First-principles data

transition-state theory on HSE06-D3(BJ)//r2SCAN+rVV10 predicts that the etch step (*O)SiF3 + HF(g) → *OH + SiF4(g) (HF breaking the last Si-O back bond; once the site has reacted with 1 HF) on amorphous SiO2 with 4.1 × 10¹⁴ F atoms/cm² (initial d(Si-F) = 1.56, 1.57, 1.57 Å and d(Si-O) = 1.61 Å at the reacting Si, 1.61 Å bond broken, cell area 1.45 nm²) (remark: r2SCAN+rVV10 missed its lab check on barriers; one patch of a glass that a learned potential made; one site of one small amorphous model; the surface is metastable, as it has a lower form) has a log10 of the elementary-step rate per free surface site in s⁻¹ from the gas at p = 1 Torr and T = 25 °C of -12.1, a log10 of the elementary-step rate per free surface site in s⁻¹ from the gas at p = 1 Torr and T = 250 °C of -5.9, a log10 of the elementary-step rate per free surface site in s⁻¹ from the gas at p = 1 Torr and T = 600 °C of -2.5, a log10 of the rate constant in s⁻¹ for reaction from the adsorbed state at 25 °C of -5.7 and a log10 of the rate constant in s⁻¹ for reaction from the adsorbed state at 250 °C of 1.6. transition-state theory on rev-vdW-DF2//r2SCAN+rVV10 gives the etch step H2O2(g) → H2O (near the surface, with no covalent bond to it) + O (on its neighbour Si and a further Si), with the surface's Si-Si parted (the first reaction of H2O2 near the Ge-Si back bond of (*Si)2(*SiH)GeH; Ge in place of the reacting Si atom) on (2×1) Si(100) with H on every dimer atom, one each (cell area 1.18 nm²) (remark: r2SCAN+rVV10 missed its lab check on barriers; another bond may react more easily) a log10 of the gas-surface reaction rate per open site in s⁻¹ at 1 Torr and 25 °C, gas phase as the initial state of -3.4, a log10 of the gas-surface reaction rate per open site in s⁻¹ at 1 Torr and 250 °C, gas phase as the initial state of -1.0, a log10 of the gas-surface reaction rate per open site in s⁻¹ at 1 Torr and 600 °C, gas phase as the initial state of 0.5, a log10 of the rate constant (s⁻¹) from the adsorbed state at 25 °C of 2.8, a log10 of the rate constant (s⁻¹) from the adsorbed state at 250 °C of 6.7 and a log10 of the rate constant (s⁻¹) from the adsorbed state at 600 °C of 8.8.